First-principles data

We ran hybrid DFT (HSE06) on Si on Hf's site next to Zr on Hf's site in HfO2 (Pca21) (charge +1, spin 1/2, about C1 symmetry, nucleus: Hf with 7 O at 2.01 to 2.48 Å, 2.48 Å from the atom with the most spin) (remark: the electron may be partly the host's own; the isotropic part lacks core polarization) and found that its isotropic hyperfine coupling constant of ¹⁷⁷Hf is -4.03 MHz and its dipolar ¹⁷⁷Hf hyperfine coupling constant T (A∥ = a_iso + 2T) is 0.12 MHz.